Calculated properties

[a learned potential] silicon tantalum oxynitride glass (Si0.83Ta0.17O1.731N0.236): density (d) = 3.218 g/cm3, atomic density = 67.580 atoms/nm³, mean cation coordination number = 4.162
[r2SCAN+rVV10] glassy In2O3-Ga2O3-SnO2-ZnO (molar ratio 29.9:19.4:34.3:16.4) (remark: a learned potential made the glass): volumetric mass density = 6.36 g/cm3
[r2SCAN+rVV10] amorphous Sb23Te66Se11 (remark: a learned potential made the glass): mass per unit volume = 5.822 g/cm3, Young's modulus = 21.783 GPa, average coordination number = 2.543, mean bond length = 2.855 angstrom, ΔE_form = 0.016 eV atom⁻¹
[r2SCAN+rVV10] Ti0.51Nb0.35Ta0.14O2.25 glass (remark: a learned potential made the glass): volumetric mass density = 4.76 g/cm3
[r²SCAN] glassy Ni0.6Hf0.31Ta0.09 (remark: a learned potential made the glass; some cells are partly ordered): volumetric mass density = 12.3 g/cm3
[r2SCAN+rVV10] amorphous Al69Si31 oxynitride with 32% N (remark: a learned potential made the glass): volumetric mass density = 3.05 g/cm3
[r2SCAN+rVV10] hafnium aluminum oxynitride glass (Hf0.54Al0.46O0.708N0.708) (remark: a learned potential made the glass): volumetric mass density = 7.34 g/cm3
[r2SCAN+rVV10] silicon calcium oxynitride glass (Si0.63Ca0.37O0.684N0.631) (remark: a learned potential made the glass): volumetric mass density = 2.90 g/cm3
[r2SCAN+rVV10] Te0.51Si0.23Sb0.21Ag0.05 glass (remark: a learned potential made the glass): volumetric mass density = 5.19 g/cm3
[r2SCAN+rVV10] amorphous Si63Ca37 oxynitride with 40% N (remark: a learned potential made the glass): mass per unit volume = 2.841 g/cm3, Young's modulus = 102.487 GPa, mean cation coordination number = 4.721, mean bond length = 2.034 angstrom, ΔE_form = -2.368 eV atom⁻¹
[r2SCAN+rVV10] amorphous Ge44Ag21Te35 (remark: a learned potential made the glass): volumetric mass density = 6.25 g/cm3
[r²SCAN] Si0.56W0.44 glass (remark: a learned potential made the glass): volumetric mass density = 10.8 g/cm3
[r2SCAN+rVV10] amorphous Ge44Si26Se30 (remark: a learned potential made the glass): volumetric mass density = 4.32 g/cm3
[r2SCAN+rVV10] Si0.65La0.3B0.05O1.82 glass (remark: a learned potential made the glass): volumetric mass density = 3.73 g/cm3
[r2SCAN+rVV10] La0.51Ti0.32Al0.17O1.66 glass (remark: a learned potential made the glass): mass per unit volume = 5.223 g/cm3, Young's modulus = 89.651 GPa, mean cation coordination number = 6.192, mean bond length = 2.265 angstrom, ΔE_form = -3.565 eV atom⁻¹
[r2SCAN+rVV10] Te0.61Ge0.39 glass (remark: a learned potential made the glass): mass per unit volume = 5.524 g/cm3, Young's modulus = 26.382 GPa, mean bond length = 2.708 angstrom, ΔE_form = 0.058 eV atom⁻¹
[r2SCAN+rVV10] Ti0.59Nb0.28Si0.13O2.14 glass (remark: a learned potential made the glass): mass per unit volume = 3.854 g/cm3, Young's modulus = 89.182 GPa, mean cation coordination number = 5.312, mean bond length = 1.902 angstrom, ΔE_form = -3.092 eV atom⁻¹
[r2SCAN+rVV10] Zn0.4Sn0.39Mg0.21O1.39 glass (remark: a learned potential made the glass): volumetric mass density = 5.73 g/cm3
[r2SCAN+rVV10] La0.53Zr0.4Ge0.07O1.73 glass (remark: a learned potential made the glass): volumetric mass density = 5.91 g/cm3
[r2SCAN+rVV10] Al0.61Zr0.39O1.7 glass (remark: a learned potential made the glass): volumetric mass density = 4.26 g/cm3
[r2SCAN+rVV10] Zr0.47Mg0.3Ti0.23O1.7 glass (remark: a learned potential made the glass): mass per unit volume = 4.528 g/cm3, Young's modulus = 127.844 GPa, mean cation coordination number = 5.791, mean bond length = 2.067 angstrom, ΔE_form = -3.409 eV atom⁻¹
[r2SCAN+rVV10] aluminum calcium boron oxynitride glass (Al0.65Ca0.19B0.16O1.302N0.069) (remark: a learned potential made the glass): volumetric mass density = 2.88 g/cm3
[r2SCAN+rVV10] SiGeOx glass (Si:Ge = 87:13) (remark: a learned potential made the glass): mass per unit volume = 2.443 g/cm3, Young's modulus = 62.138 GPa, mean cation coordination number = 4.005, mean bond length = 1.636 angstrom, ΔE_form = -2.805 eV atom⁻¹
[r²SCAN] amorphous W48Zr38Al14 (remark: a learned potential made the glass): volumetric mass density = 11.2 g/cm3
[r²SCAN] glassy Fe0.56Ni0.2B0.13P0.11 (remark: a learned potential made the glass): mass per unit volume = 7.369 g/cm3, average coordination number = 12.045, mean bond length = 2.476 angstrom, ΔE_form = -0.093 eV atom⁻¹
[r2SCAN+rVV10] amorphous Hf50Zr34Al16 oxynitride with 23% N (remark: a learned potential made the glass): mass per unit volume = 7.466 g/cm3, Young's modulus = 155.563 GPa, mean cation coordination number = 5.898, mean bond length = 2.093 angstrom, ΔE_form = -3.140 eV atom⁻¹
[r2SCAN+rVV10] Si0.6Ca0.3Al0.1O1.65 glass (remark: a learned potential made the glass): mass per unit volume = 2.654 g/cm3, Young's modulus = 68.289 GPa, mean cation coordination number = 4.632, mean bond length = 1.940 angstrom, ΔE_form = -3.129 eV atom⁻¹
[r2SCAN+rVV10] As0.33Se0.31Te0.24Ga0.12 glass (remark: a learned potential made the glass): volumetric mass density = 4.93 g/cm3
[r2SCAN+rVV10] silicon zirconium oxynitride glass (Si0.84Zr0.16O1.24N0.507) (remark: a learned potential made the glass): mass per unit volume = 3.004 g/cm3, Young's modulus = 107.691 GPa, mean cation coordination number = 4.196, mean bond length = 1.748 angstrom, ΔE_form = -2.417 eV atom⁻¹
[a learned potential] S0.434Ge0.22Si0.16As0.11Se0.077 glass: density (d) = 2.921 g/cm3, atomic density = 36.153 atoms/nm³, average coordination number = 2.847
[r2SCAN+rVV10] InZnOx glass (In:Zn = 54:46) (remark: a learned potential made the glass): volumetric mass density = 6.41 g/cm3
[r2SCAN+rVV10] Al0.79Zr0.21O1.6 glass (remark: a learned potential made the glass): volumetric mass density = 3.81 g/cm3